La3WO7 (lanthanum tungsten oxide) in P21/m
functional: r2SCAN+U
La 5d orbital occupancy per atom: 1.1
barycentre of the filled part of the La 5d band referenced to the valence band edge Ev: -4.17 eV
La 4f orbital occupancy per atom: 0.2
barycentre of the filled part of the La 4f band referenced to the valence band edge Ev: -3.14 eV
W 5d orbital occupancy per atom: 3.2
barycentre of the filled part of the W 5d band referenced to the valence band edge Ev: -5.10 eV

Y6Zn2S3 in C2/m
functional: r²SCAN
Y 4d orbital occupancy per atom: 2.2
centre of gravity of the occupied Y 4d states with respect to the Fermi energy: -2.19 eV
Zn 3d orbital occupancy per atom: 9.9
centre of gravity of the occupied Zn 3d states with respect to the Fermi energy: -7.26 eV
S 3p orbital occupancy per atom: 4.6
centre of gravity of the occupied S 3p states with respect to the Fermi energy: -5.02 eV

ScVNi2Sn2 in Pmn21
functional: r²SCAN
Sn 5s orbital occupancy per atom: 1.4
barycentre of the filled part of the Sn 5s band referenced to the valence band edge Ev: -7.71 eV
Sn 5p orbital occupancy per atom: 3.2
barycentre of the filled part of the Sn 5p band referenced to the valence band edge Ev: -2.65 eV

Co3S8 (cobalt sulfide) in R-3
functional: r²SCAN
Co 3d orbital occupancy per atom: 7.7
centre of gravity of the occupied Co 3d states with respect to the Fermi energy: -2.47 eV
S 3p orbital occupancy per atom: 4.3
centre of gravity of the occupied S 3p states with respect to the Fermi energy: -4.81 eV

Mg-Pd compound Mg3Pd5 in Pbam
functional: r²SCAN
Pd 4d orbital occupancy per atom: 9.6
centre of gravity of the occupied Pd 4d states with respect to the Fermi energy: -2.68 eV

ZnBaSiS4 in Fdd2
functional: r2SCAN+rVV10
Ba 5p orbital occupancy per atom: 6.0
barycentre of the filled part of the Ba 5p band referenced to the valence band edge Ev: -11.51 eV
Zn 3d orbital occupancy per atom: 10
barycentre of the filled part of the Zn 3d band referenced to the valence band edge Ev: -5.75 eV
Si 3p orbital occupancy per atom: 2.2
S 3p orbital occupancy per atom: 5.0

La2Rh3Si (lanthanum rhodium silicide) in R-3m
functional: r²SCAN
La 5d orbital occupancy per atom: 2.2
centre of gravity of the occupied La 5d states with respect to the Fermi energy: -2.98 eV
La 4f orbital occupancy per atom: 0.3
centre of gravity of the occupied La 4f states with respect to the Fermi energy: -2.16 eV
Rh 4d orbital occupancy per atom: 8.3
centre of gravity of the occupied Rh 4d states with respect to the Fermi energy: -2.70 eV

H3O4SF in Pnma
functional: r2SCAN+rVV10
F 2p orbital occupancy per atom: 5.4
barycentre of the filled part of the F 2p band referenced to the valence band edge Ev: -4.72 eV

AgPb(SeO3)2 in C2/c
functional: r²SCAN
Ag 4d orbital occupancy per atom: 9.4
barycentre of the filled part of the Ag 4d band referenced to the valence band edge Ev: -3.10 eV
Pb 6s orbital occupancy per atom: 1.9
barycentre of the filled part of the Pb 6s band referenced to the valence band edge Ev: -5.58 eV
Pb 6p orbital occupancy per atom: 0.9
barycentre of the filled part of the Pb 6p band referenced to the valence band edge Ev: -3.69 eV

Nd2Rh3Ge5 (neodymium rhodium germanide) in Ibam
functional: r²SCAN
Nd 5d orbital occupancy per atom: 2.2
centre of gravity of the occupied Nd 5d states with respect to the Fermi energy: -2.67 eV
Rh 4d orbital occupancy per atom: 8.4
centre of gravity of the occupied Rh 4d states with respect to the Fermi energy: -2.89 eV
Ge 4s orbital occupancy per atom: 1.4
centre of gravity of the occupied Ge 4s states with respect to the Fermi energy: -9.03 eV

CrCoAs2 (chromium cobalt arsenide) in P-3m1
functional: r²SCAN
As 4p orbital occupancy per atom: 3.7
centre of gravity of the occupied As 4p states with respect to the Fermi energy: -3.93 eV

VMgSi2O6 in C2/c
functional: r2SCAN+U
V 3d orbital occupancy per atom: 3.5
barycentre of the filled part of the V 3d band referenced to the valence band edge Ev: -0.88 eV
Si 3p orbital occupancy per atom: 0.9
barycentre of the filled part of the Si 3p band referenced to the valence band edge Ev: -7.69 eV
O 2p orbital occupancy per atom: 5.2
barycentre of the filled part of the O 2p band referenced to the valence band edge Ev: -5.95 eV